First-principles data

Crystal & Symmetry & System & Functional & Remark & Result \\
\hline
amorphous gallium zinc oxide with an atomic Ga:Zn ratio of 2:1 & - & O atom (neighbours Ga at 1.81 Å (which has 4 O), Ga at 1.85 Å (4 O), Zn at 1.93 Å (4 O)), no defects, quench #1, broadening = 1 eV, energy calibrated to expt. ZnO peak & r2SCAN with a full core hole & such values missed their lab check; a learned potential made the glass & onset of the O K-edge absorption (where the cross-section reaches 0.25 Mb) 533.21 eV; centroid of the O K-edge absorption (over 528 to 548 eV) 539.00 eV; peak energy of the O K-edge absorption (1st of 3 peaks) 536.7 eV; peak energy of the O K-edge absorption (2nd of 3 peaks) 541.9 eV; peak energy of the O K-edge absorption (3rd of 3 peaks) 546.0 eV \\
SiBrCl$_{3}$(ads) → SiCl$_{3}$(ads) + Br(ads) on clean Si-terminated ZrSi$_{2}$(021), axes c < a < b & - & - & harmonic transition-state theory on rev-vdW-DF2 & this method missed its lab check on barriers; DFT didn't follow the whole path & log10 of the forward rate constant in s⁻¹ (200 °C) 10.1; log10 of the forward rate constant in s⁻¹ (300 °C) 10.5; log10 of the forward rate constant in s⁻¹ (400 °C) 10.8; log10 of the backward rate constant in s⁻¹ (300 °C, per site at unit coverages) -5.5; log10 of the reaction probability per collision from the gas (300 °C) -2.9 \\
Mn at the Σ5 (001) twist grain boundary in fcc Ir & - & substituting for Ir, 1.35 solute atoms per nm² & PBEsol + Landauer transport & the same calculation in r2SCAN missed its lab check on pure metals' clean boundaries; what a magnetic solute adds depends strongly on the functional; may not be converged & specific resistance of one spin channel alone (spin up) 1.28 fΩ m²; specific resistance of one spin channel alone (spin down) 1.34 fΩ m² \\
fluorine-terminated bixbyite-type In$_{2}$O$_{3}$(111) with a F surface density of 3.4 nm⁻² & - & reaction In(CH3COO)2* + F* → In vacancy + InF(CH3COO)2(g) at a top In atom (originally bonded to 3 O and 3 F), surface unit cell of 1.78 nm² & RPBE//r2SCAN+rVV10 & not checked against measurements; a state may be metastable & desorption energy of the etch product 2.11 eV \\
W(110)-(2×1)-O (θ = 1/2, 3-fold hollow sites) & - & C atom (in CH3O; bonded to 3 H and O) of the adsorbed product of the step MeOH → OMe* + H* (MeOH dissociates at a bond to H), coverage 0.88 × 10¹⁴ cm⁻² & r2SCAN ΔSCF on r2SCAN+rVV10 geometries & not checked against measurements; the product may have lower forms & core-level C 1s binding-energy shift (relative to C bonded to 3 H and O in gaseous MeOH, after adding the adsorbate-free surface's work function) -1.31 eV; initial-state part of the C 1s shift (relative to C bonded to 3 H and O in gaseous MeOH, after adding the adsorbate-free surface's work function) 1.45 eV; final-state (screening) part of the C 1s shift (relative to C bonded to 3 H and O in gaseous MeOH, after adding the adsorbate-free surface's work function) -2.76 eV \\
one Mg adatom at the triangular-microfaceted B step of the Ag(111) surface & - & - & transition-state theory on PBEsol with r2SCAN+rVV10's prefactor & the same calculation in r2SCAN+rVV10 missed its lab check on barriers; the prefactor is assumed, and may be tenfold off & rate per path of descending the step by exchange (25 °C) 4.9e+09 s⁻¹; rate per path of descending the step by exchange (100 °C) 1.7e+10 s⁻¹; rate per path of descending the step by exchange (250 °C) 6.7e+10 s⁻¹ \\
gaseous SiF3(hmds) & - & name: (bis(trimethylsilyl)amino)trifluorosilane & r2SCAN-D4//ωB97X-D3(BJ) & not checked against measurements; the ion is at best metastable & anion vertical detachment energy 2.24 eV \\
amorphous indium gallium oxide with an atomic In:Ga ratio of 1:2 & - & Ga atom (bonded to 4 O; 3.31 Å from the defect) at an O vacancy holding one H (charge -1; as H on metal; the missing O was bonded to 1 In and 2 Ga; nearest metals Ga at 1.5 Å, In at 1.6 Å, Ga at 2.3 Å, Ga at 3.3 Å and In at 3.4 Å) & HSE06 on r2SCAN geometries & such values missed their lab check; a learned potential made the glass; metals trap two of the electrons, and in HSE06 such forms are almost never as stable as charge +1 & quadrupole coupling C_Q of ⁷¹Ga 15.3 MHz \\
beta-Ga$_{2}$O$_{3}$ & - & technetium at the gallium position, charge +2, spin 1, on the Ga site with 6 O at a mean 2.00 Å, about C1 symmetry, nucleus: Tc with 6 O at 1.84 to 2.05 Å, part of the defect and with the most spin & PBEsol on HSE06 geometries & transition-metal guests' couplings missed their lab check; the orbital term is left out, and may be large & isotropic ⁹⁹Tc hyperfine coupling a -219 MHz; axial ⁹⁹Tc hyperfine coupling b (A∥ = a + 2b) 59.4 MHz \\
ordered Hf$_{0.5}$Zr$_{0.5}$O$_{2}$ & Pc & F$_{\mathrm{O}}$-F$_{\mathrm{O}}$ associate, polar orthorhombic phase, Hf and Zr in alternate (001) planes, charge -1, spin 1/2, on the O site with 1 Hf and 2 Zr at a mean 2.11 Å and the O site with 1 Hf and 2 Zr at a mean 2.11 Å, about C1 symmetry, nucleus: Zr with 5 O at 2.17 to 2.80 Å and 2 F at 2.20 to 2.32 Å, with the most spin & PBEsol on HSE06 geometries & this charge is never the stable one & net spin on the atom (in its Voronoi cell) 0.367 electrons \\
α-Al$_{2}$O$_{3}$ & R$\bar{3}$c & C$_{\mathrm{Al}}$-Ga$_{\mathrm{Al}}$ associate, charge +2, spin 1/2, about C1 symmetry, nucleus: Ga with 5 O at 1.81 to 2.12 Å, part of the defect, 4.26 Å from the atom with the most spin & HSE & the isotropic part lacks core polarization & principal ⁶⁹Ga hyperfine value (smallest in size) -0.85 MHz; principal ⁶⁹Ga hyperfine value (middle in size) -1.90 MHz; principal ⁶⁹Ga hyperfine value (largest in size) -1.91 MHz \\
otherwise clean Si0.5Ge0.5(001)-2×1, strained to the lattice of Si (−2.0%) & - & reaction NH* → N* + H* (decomposition of an adsorbed fragment; the group's H moves to a surface Ge atom that is bonded to its site) bridging neighbouring atoms of two dimers in one row (Si and Si), 2.36 nm² cell & HSE06-D3(BJ)//r2SCAN+rVV10 & r2SCAN+rVV10 missed its lab check on barriers; one random arrangement of the alloy; the surface rearranged as it relaxed & activation barrier 2.24 eV; reverse barrier 1.51 eV \\
amorphous indium gallium oxide with an atomic In:Ga ratio of 1:5 & - & O atom (neighbours Ga at 1.78 Å (which has 4 O), Ga at 1.86 Å (5 O); 2.41 Å from the defect) at an O vacancy (charge +2; the missing O was bonded to 3 Ga; nearest metals Ga at 1.9 Å, Ga at 2.2 Å, Ga at 2.8 Å, Ga at 3.0 Å and Ga at 3.3 Å) & r²SCAN & not checked against measurements; a learned potential made the glass; includes a lasting rearrangement of the glass; without the cell's charged background, about 0.2 eV higher per unit of positive charge; with the core hole its sign may differ & initial-state O 1s binding-energy shift (relative to its element's mean in the defect-free film) -1.02 eV; initial-state O 1s binding-energy shift (relative to the same atom without the defect) -1.52 eV \\
monoclinic ZrO$_{2}$ & - & point defect C$_{\mathrm{O}}$, at the O site with 3 Zr neighbors (average distance 2.09 Å), spin moment 1 μB in the +5 charge state and 0 μB in the +4 charge state, with the +5 charge state in a metastable structure & DD-r2SCAN & it has rearranged away from the named sites; one charge is never the lowest (negative U); such values missed their lab check & relaxation energy (charge +5, from the geometry of charge +4) 2.05 eV; relaxation energy (charge +4, from the geometry of charge +5) 1.85 eV \\
bare MgO(100) & - & surface Mg atom (bonded to 5 O, and to F of the adsorbate; 0.3 Å above the adsorbate-free surface's top heavy atom) beside reacted XeF2 (split into Xe (with no bond to the surface) and 2 × F (on Mg)), coverage 0.71 per nm² & r2SCAN on r2SCAN+rVV10 geometries & other products may be lower & Bader charge of Mg (ground state) 1.69 e; Bader charge of Mg (with the core hole, counting its charge) 2.28 e \\
cubic Y$_{2}$O$_{3}$ & Ia$\bar{3}$ & F$_{\mathrm{O}}$-V$_{\mathrm{O}}$ associate, charge 0, spin 1/2, about C1 symmetry, nucleus: Y with 6 O at 2.24 to 2.36 Å, 3.76 Å from the atom with the most spin & PBEsol on HSE06 geometries & - & net spin on the atom (in its Voronoi cell) 0.091 electrons \\
thulium-doped Hf$_{0.5}$Zr$_{0.5}$O$_{2}$, antipolar orthorhombic phase (Pbca), 12.5% of cation sites doped, 3.12% of oxygen sites vacant as compensation & - & stress-free, Hf$_{14}$Zr$_{14}$Tm$_{4}$O$_{62}$ SQS supercell, one configuration & GGA-PBEsol & not checked against measurements & energy relative to the polar Pca21 phase -0.9 meV per formula unit \\
an N vacancy with added H near the interface of Al2SiO5 on GaN(0001) & - & 1.5 Å into the GaN from interface 1, the Ga face, (0001), of GaN against Al2SiO5 & HISS & one site in one model; the defect moves or rebonds away from this site; includes a wider rearrangement of the stack; the passivant doesn't stay bonded at the defect; its depth differs with its charge; not checked against measurements & passivation reaction energy (negative if exothermic) exchanging atoms with H2 molecules (Fermi level at mid-gap of GaN) 0.47 eV \\
aqueous oxidation of the Si-H bond of Si(CH3)3-H (a cluster model of hydrogen-rich SiC or SiCO) by peracetic acid & - & one-step oxidation, [etchant] = 1 M, 3 extra explicit H2O & ωB97M-V/SMD//B3LYP-D4 & this method missed its lab check; B3LYP-D4 and ωB97M-V disagree, so the saddle may be misplaced; probably too high, as this functional overestimates saddles with a long O-O bond & gas-phase electronic part of the Gibbs energy barrier at 25 °C 98.3 kJ/mol; continuum solvation part of the Gibbs energy barrier at 25 °C -11.0 kJ/mol; zero-point part of the Gibbs energy barrier at 25 °C -4.9 kJ/mol; thermal enthalpy part of the Gibbs energy barrier at 25 °C 3.4 kJ/mol; entropic (-TΔS) part of the Gibbs energy barrier at 25 °C 42.3 kJ/mol \\
A-type La$_{2}$O$_{3}$ & - & vanadium incorporated on the La sublattice, net spin moment: 1 μB for charge +3, 0 μB for charge +2 & r²SCAN & one charge would lose its carrier to a band; the host itself traps this carrier about as well; this method missed its lab check & transition level above valence band (+3/+2) -0.16 eV; transition level below conduction band (+3/+2) 4.38 eV \\
amorphous Ga-Zn oxide (Ga:Zn = 1:1) & - & Zn atom (bonded to 4 O; 3.24 Å from the defect) at an O vacancy with one H 2.2 Å away (charge -1; as H on metal; the missing O was bonded to 1 Ga and 3 Zn; the metals nearest to the vacant site are Ga at 1.5 Å, Zn at 1.7 Å, Zn at 1.8 Å, Zn at 2.0 Å and Ga at 3.3 Å) & LAK on r2SCAN geometries & such values missed their lab check; a learned potential made the glass; metals trap two of the electrons & quadrupole coupling C_Q of ⁶⁷Zn -31.7 MHz \\
gas-phase ligand exchange Co(acac)2 + Si2H6 → CoH(acac) + CH3C(O)CHC(CH3)OSiH2SiH3 & - & acac: acetylacetonate & ωB97M-V//ωB97X-D3(BJ) & not checked against measurements & reaction enthalpy at 298 K 152.0 kJ/mol; Gibbs energy of reaction at 100 °C and 1 bar 137.0 kJ/mol; Gibbs energy of reaction at 200 °C and 1 bar 132.6 kJ/mol; Gibbs energy of reaction at 300 °C and 1 bar 128.0 kJ/mol; Gibbs energy of reaction at 400 °C and 1 bar 123.4 kJ/mol \\
clean m-HfO$_{2}$(001) & - & Cl atom (in Cl4Si2; bonded to Si; one of 4 alike) of reacted Si2Cl6 (split into Cl4Si2 (on O) and 2 × Cl (on Hf)), coverage 0.95 × 10¹⁴ cm⁻² & HSE06 ΔSCF on r2SCAN+rVV10 geometries & its lab check passed, but had no case like this; the surface is metastable, as it has a lower form; other products may be lower & core-level Cl 2p3/2 binding energy (from the vacuum level of the adsorbate-free surface, calibrated to one measured line) 204.57 eV \\
single bismuth atom on the (100) face of molybdenum & - & - & transition-state theory on PBEsol & the same calculation in r2SCAN+rVV10 missed its lab check on barriers & rate per path of hopping in the easiest direction (25 °C) 7e-06 s⁻¹; rate per path of hopping in the easiest direction (100 °C) 0.024 s⁻¹; rate per path of hopping in the easiest direction (250 °C) 250 s⁻¹; rate per path of hopping in the easiest direction (400 °C) 42000 s⁻¹ \\
Ni-Al compound Ni$_{2}$Al$_{3}$ & P$\bar{3}$m1 & vacancy-mediated migration of La, substitutional on the Ni site, paired with V_Ni & PBEsol on r2SCAN geometries & not checked against measurements; an upper bound; activation energies built on it missed their lab check & migration barrier (within the (001) plane) 3.02 eV; upper bound on the migration barrier (in all three dimensions) 3.54 eV \\
a shorted capacitor of tetragonal (P4mm) PbTiO3 (001) on SrO-ended SrRuO3(001) and under Pd(001) & - & 17 cation planes thick, ending in TiO2, cubic perovskite SrRuO3 and fcc Pd strained to fit the film, abrupt single-domain model, polarized toward the top interface & r2SCAN+rVV10 & not checked against measurements; sensitive to spin; a band edge is near the Fermi level in r2SCAN+rVV10, so carriers may spill into the film & out-of-plane electric field in the film (negative if it opposes the polarization) -4.3 MV/cm \\
Ta$_{2}$C (tantalum carbide) & P$\bar{3}$m1 & point defect Be$_{\mathrm{C}}$, element-rich limits at μ$_{i}$ = μ$_{i}$(pure element) or where a vacancy formation energy reaches zero, other compounds neglected & r²SCAN & not checked against measurements & solution energy (Ta-rich, Be from bulk Be) 1.23 eV; solution energy (C-rich, Be from bulk Be) 3.42 eV \\
*CoI → *Co + *I on the mixed Co/Si-terminated CoSi$_{2}$(110) surface & - & - & r2SCAN+rVV10//rev-vdW-DF2 & the same calculation in rev-vdW-DF2 missed its lab check & activation barrier from the adsorbed reactant 0.36 eV \\
amorphous In-Ga-Zn oxide (In:Ga:Zn = 2:3:1) & - & O atom (bonded to 3 In; to 3 In and 1 Zn without the defect; 3.38 Å from the defect) at an O vacancy with one H 2.9 Å away (charge -1; as H on metal; the missing O was bonded to 2 In and 2 Ga; the metals nearest to the vacant site are Zn at 0.9 Å, In at 2.2 Å, In at 2.4 Å, Ga at 2.6 Å and Zn at 3.4 Å) & LAK on r2SCAN geometries & such values missed their lab check; a learned potential made the glass; metals trap two of the electrons, and in HSE06 such forms are almost never as stable as charge +1 & quadrupole coupling C_Q of ¹⁷O 5.47 MHz \\
TiN(111), with a full layer of NH in the places of the next N & - & O atom (bonded to Ti of the surface) of adsorbed atomic O, coverage 1.08 per nm² & r2SCAN ΔSCF on r2SCAN+rVV10 geometries & not checked against measurements; an idealized termination; a bond of the surface opens & core-level O 1s binding-energy shift (relative to O bonded to 2 H in gaseous H2O, after adding the adsorbate-free surface's work function) -8.40 eV; initial-state part of the O 1s shift (relative to O bonded to 2 H in gaseous H2O, after adding the adsorbate-free surface's work function) -3.34 eV; final-state (screening) part of the O 1s shift (relative to O bonded to 2 H in gaseous H2O, after adding the adsorbate-free surface's work function) -5.06 eV \\
amorphous indium gallium zinc oxide with an atomic ratio of In:Ga:Zn = 2:1:2 & - & O atom (bonded to 2 In, 1 Ga and 1 Zn; to 3 In and 1 Ga without the defect; 3.30 Å from the defect) at an O vacancy with one H 3.2 Å away (charge -1; as H on metal; the missing O was bonded to 1 In, 1 Ga and 2 Zn; the metals nearest to the vacant site are Ga at 1.5 Å, In at 1.9 Å, Zn at 2.2 Å, In at 3.0 Å and In at 3.6 Å) & LAK on r2SCAN geometries & such values missed their lab check; a learned potential made the glass; metals trap two of the electrons, and in HSE06 such forms are almost never as stable as charge +1 & quadrupole coupling C_Q of ¹⁷O 3.65 MHz \\
B1 SrO with 1 substitutional Be on the Sr sublattice per 16-formula-unit supercell & - & fully relaxed & GGA-PBEsol & not checked against measurements & energy relative to 0.937 rock-salt SrO + 0.063 wurtzite BeO 117 meV per formula unit \\